r²SCAN predicts that Sn-119 Moessbauer spectrometry of tetragonal La2Ni4SnGe3 (P-4m2, no. 115) has a Sn IS vs. CaSnO3 or SnO2 of 1.73 mm/s, a quadrupolar splitting for Sn of 1.45 mm/s, a zz component of the Sn electric-field-gradient tensor in its principal axis system of -17.5 ×10²¹ V/m² and a Sn-site field-gradient asymmetry parameter of 0.00.
r²SCAN predicts that the 119Sn Mössbauer spectrum of Sc6SnP2Se3 (C2/m) has a Sn IS vs. CaSnO3 or SnO2 of 1.98 mm/s, a quadrupolar splitting for Sn of -0.57 mm/s, a zz component of the Sn electric-field-gradient tensor in its principal axis system of 6.70 ×10²¹ V/m² and a Sn-site field-gradient asymmetry parameter of 0.41.
r²SCAN predicts that Sn-119 Moessbauer spectrometry of tetragonal MnRh6Sn (P4/mmm, no. 123) has a Sn IS vs. CaSnO3 or SnO2 of 1.30 mm/s, a quadrupolar splitting for Sn of -0.04 mm/s, a zz component of the Sn electric-field-gradient tensor in its principal axis system of 0.38 ×10²¹ V/m² and a Sn-site field-gradient asymmetry parameter of 0.95.
r²SCAN gives Sn-119 Moessbauer spectrometry of tetragonal LaCo2SnSb (P4/nmm, no. 129) a Sn IS vs. CaSnO3 or SnO2 of 1.71 mm/s, a quadrupolar splitting for Sn of 0.89 mm/s, a zz component of the Sn electric-field-gradient tensor in its principal axis system of -10.7 ×10²¹ V/m² and a Sn-site field-gradient asymmetry parameter of 0.00.
r2SCAN+rVV10 gives the 119Sn Mössbauer spectrum of Cs3SnTe3 (C2/c) a Sn IS vs. CaSnO3 or SnO2 of 1.88 mm/s, a quadrupolar splitting for Sn of 0.36 mm/s, a zz component of the Sn electric-field-gradient tensor in its principal axis system of -4.14 ×10²¹ V/m² and a Sn-site field-gradient asymmetry parameter of 0.55.
r²SCAN gives Sn-119 Moessbauer spectrometry of tetragonal V2AuSn (I4/mmm, no. 139) a Sn IS vs. CaSnO3 or SnO2 of 1.51 mm/s, a quadrupolar splitting for Sn of 1.14 mm/s, a zz component of the Sn electric-field-gradient tensor in its principal axis system of -13.7 ×10²¹ V/m² and a Sn-site field-gradient asymmetry parameter of 0.00.
r2SCAN+rVV10 predicts that the 119Sn Mössbauer spectrum of La3SnTe2 (Immm) has a Sn IS vs. CaSnO3 or SnO2 of 1.96 mm/s, a quadrupolar splitting for Sn of -0.33 mm/s, a zz component of the Sn electric-field-gradient tensor in its principal axis system of 3.66 ×10²¹ V/m² and a Sn-site field-gradient asymmetry parameter of 0.69.
r²SCAN predicts that Sn-119 Moessbauer spectrometry of monoclinic Mg10TiSnO8(BO3)4 (C2/m, no. 12) has a Sn IS vs. CaSnO3 or SnO2 of 0.20 mm/s, a quadrupolar splitting for Sn of -1.48 mm/s, a zz component of the Sn electric-field-gradient tensor in its principal axis system of 17.5 ×10²¹ V/m² and a Sn-site field-gradient asymmetry parameter of 0.31.
r2SCAN+rVV10 gives the 119Sn Mössbauer spectrum of K2SnCl4F2 (C2/m) a Sn IS vs. CaSnO3 or SnO2 of 0.36 mm/s, a quadrupolar splitting for Sn of 0.29 mm/s, a zz component of the Sn electric-field-gradient tensor in its principal axis system of -3.53 ×10²¹ V/m² and a Sn-site field-gradient asymmetry parameter of 0.16.
r2SCAN+rVV10 predicts that the 119Sn Mössbauer spectrum of BaAuSn2As (Cmcm) has a Sn IS vs. CaSnO3 or SnO2 of 2.46 mm/s, a quadrupolar splitting for Sn of -0.46 mm/s, a zz component of the Sn electric-field-gradient tensor in its principal axis system of 5.46 ×10²¹ V/m² and a Sn-site field-gradient asymmetry parameter of 0.31.
r²SCAN gives Sn-119 Moessbauer spectrometry of tetragonal Pt6AuSn (P4/mmm, no. 123) a Sn IS vs. CaSnO3 or SnO2 of 1.16 mm/s, a quadrupolar splitting for Sn of 0.20 mm/s, a zz component of the Sn electric-field-gradient tensor in its principal axis system of -2.40 ×10²¹ V/m² and a Sn-site field-gradient asymmetry parameter of 0.00.
r2SCAN+rVV10 gives Sn-119 Moessbauer spectrometry of monoclinic CrSn2F6 (C2/c, no. 15) a Sn IS vs. CaSnO3 or SnO2 of 3.49 mm/s, a quadrupolar splitting for Sn of 1.78 mm/s, a zz component of the Sn electric-field-gradient tensor in its principal axis system of -21.1 ×10²¹ V/m² and a Sn-site field-gradient asymmetry parameter of 0.31.
r²SCAN predicts that the 119Sn Mössbauer spectrum of Ga4SnO8 (C2/m) has a Sn IS vs. CaSnO3 or SnO2 of 0.08 mm/s, a quadrupolar splitting for Sn of 0.71 mm/s, a zz component of the Sn electric-field-gradient tensor in its principal axis system of -8.01 ×10²¹ V/m² and a Sn-site field-gradient asymmetry parameter of 0.63.
r²SCAN predicts that Sn-119 Moessbauer spectrometry of tetragonal YPd7Sn2 (I4/mmm, no. 139) has a Sn IS vs. CaSnO3 or SnO2 of 1.72 mm/s, a quadrupolar splitting for Sn of 0.58 mm/s, a zz component of the Sn electric-field-gradient tensor in its principal axis system of -6.99 ×10²¹ V/m² and a Sn-site field-gradient asymmetry parameter of 0.00.
r²SCAN gives the 119Sn Mössbauer spectrum of Ba2Au6ZnSn (C2/m) a Sn IS vs. CaSnO3 or SnO2 of 1.71 mm/s, a quadrupolar splitting for Sn of 0.61 mm/s, a zz component of the Sn electric-field-gradient tensor in its principal axis system of -6.68 ×10²¹ V/m² and a Sn-site field-gradient asymmetry parameter of 0.78.
r2SCAN+rVV10 gives Sn-119 Moessbauer spectrometry of monoclinic Tl2Sn2Se3 (C2/m, no. 12) a Sn IS vs. CaSnO3 or SnO2 of 3.33 mm/s, a quadrupolar splitting for Sn of 1.17 mm/s, a zz component of the Sn electric-field-gradient tensor in its principal axis system of -14.1 ×10²¹ V/m² and a Sn-site field-gradient asymmetry parameter of 0.01.
r²SCAN gives Sn-119 Moessbauer spectrometry of hexagonal Zr4SnN3 (P63/mmc, no. 194) a Sn IS vs. CaSnO3 or SnO2 of 2.06 mm/s, a quadrupolar splitting for Sn of 2.30 mm/s, a zz component of the Sn electric-field-gradient tensor in its principal axis system of -27.8 ×10²¹ V/m² and a Sn-site field-gradient asymmetry parameter of 0.00.
r²SCAN predicts that the 119Sn Mössbauer spectrum of CaAuSn2 (Cmcm) has a Sn IS vs. CaSnO3 or SnO2 of 2.33 mm/s, a quadrupolar splitting for Sn of -1.07 mm/s, a zz component of the Sn electric-field-gradient tensor in its principal axis system of 12.0 ×10²¹ V/m² and a Sn-site field-gradient asymmetry parameter of 0.70.
r2SCAN+rVV10 gives Sn-119 Moessbauer spectrometry of orthorhombic LiPaSnS4 (Imma, no. 74) a Sn IS vs. CaSnO3 or SnO2 of 3.89 mm/s, a quadrupolar splitting for Sn of -0.17 mm/s, a zz component of the Sn electric-field-gradient tensor in its principal axis system of 2.00 ×10²¹ V/m² and a Sn-site field-gradient asymmetry parameter of 0.11.
r2SCAN+rVV10 predicts that Sn-119 Moessbauer spectrometry of monoclinic KSnBrF2 (P21/m, no. 11) has a Sn IS vs. CaSnO3 or SnO2 of 3.65 mm/s, a quadrupolar splitting for Sn of 1.82 mm/s, a zz component of the Sn electric-field-gradient tensor in its principal axis system of -21.8 ×10²¹ V/m² and a Sn-site field-gradient asymmetry parameter of 0.23.
r²SCAN predicts that Sn-119 Moessbauer spectrometry of hexagonal Sn2Mo15S19 (P63/m, no. 176) has a Sn IS vs. CaSnO3 or SnO2 of 3.70 mm/s, a quadrupolar splitting for Sn of 1.26 mm/s, a zz component of the Sn electric-field-gradient tensor in its principal axis system of -15.2 ×10²¹ V/m² and a Sn-site field-gradient asymmetry parameter of 0.00.
r²SCAN predicts that Sn-119 Moessbauer spectrometry of orthorhombic Sc8RuSn2 (Immm, no. 71) has a Sn IS vs. CaSnO3 or SnO2 of 1.56 mm/s, a quadrupolar splitting for Sn of 0.31 mm/s, a zz component of the Sn electric-field-gradient tensor in its principal axis system of -3.58 ×10²¹ V/m² and a Sn-site field-gradient asymmetry parameter of 0.53.
r²SCAN gives Sn-119 Moessbauer spectrometry of orthorhombic Cu2ZnSnS4 (CZTS) (Pmn21, no. 31) a Sn IS vs. CaSnO3 or SnO2 of 1.61 mm/s, a quadrupolar splitting for Sn of -0.11 mm/s, a zz component of the Sn electric-field-gradient tensor in its principal axis system of 1.26 ×10²¹ V/m² and a Sn-site field-gradient asymmetry parameter of 0.30.
r²SCAN predicts that Sn-119 Moessbauer spectrometry of orthorhombic Sr4Pd3Sn (Pmm2, no. 25) has a Sn IS vs. CaSnO3 or SnO2 of 1.98 mm/s, a quadrupolar splitting for Sn of -0.75 mm/s, a zz component of the Sn electric-field-gradient tensor in its principal axis system of 8.16 ×10²¹ V/m² and a Sn-site field-gradient asymmetry parameter of 0.82.